Calculated properties

MnFe2Ni3 intermetallic (#10) by DFT (LDA) => density of states within about 0.2 eV of the Fermi level 1.172 states/eV per atom, spin polarisation near the Fermi level 23.27 %, largest spin moment on one atom 2.275 μB
lanthanum zinc silicide (LaZn3Si2) (#191), started as P63/m by DFT-r2SCAN => volume 18.1 Å³/atom